Simulation summary

At the transition-state theory on r²SCAN+rVV10 level, the reaction O-H* + HfCp(NMe2)3 → O-Hf(C5H5)(NMe2)2* + HNMe2 (HfCp(NMe2)3 = (cyclopentadienyl)tris(dimethylamido)hafnium) at a full inhibitor layer of 1,2,4-triazole (bound by triazole + OH* → C2H2N3* + H2O; 4.2 per nm²), less one molecule per cell, on a-HfO$_2$ with a surface OH coverage of 6.7 per nm² (1.19 nm² cell, gas at 10 Pa) (remark: not checked against measurements; a surface atom is drawn up, over an unknown barrier; from a constrained structure, not a true saddle; one patch of a glass that a learned potential made; the top may be a constrained point on the way into the layer; with estimated vibrations) shows a log10 of the net rate per site in s⁻¹, ignoring competing reactions (150 °C) of -10.5, a log10 of the net rate per site in s⁻¹, ignoring competing reactions (250 °C) of -9.7 and a log10 of the net rate per site in s⁻¹, ignoring competing reactions (350 °C) of -9.1.

At the r²SCAN+rVV10 level, the reaction Ru(cymene)(chd) → Ru(chd)* + cymene* (Ru(cymene)(chd) = (1,3-cyclohexadiene)(p-cymene)ruthenium) at a full inhibitor layer of acetic acid (bound by AcOH → C2H3O2* + ½ H2; 5.6 per nm²) on bare TiN(100) (1.78 nm² cell) (remark: not checked against measurements; a surface atom is drawn up, over an unknown barrier; from a constrained structure, not a true saddle; its electronic state is in doubt; the inhibitors move aside, over an unknown barrier) shows a transition-state energy (relative to the separated reactants) of 5.47 eV, an activation barrier (from the adsorbed state) of 6.15 eV and a shift of the transition-state energy by the inhibitor (inhibited less uninhibited surface, each at its best site) of 5.65 eV.